DFT results

aqueous [CaF(OH)(H2O)6], distorted square antiprismatic, singlet by B3LYP-D4/C-PCM with no outer waters => bond length from Ca to F 2.275 Å, bond length from Ca to hydroxide 2.386 Å, shortest bond length from Ca to water 2.446 Å, longest bond length from Ca to water 2.602 Å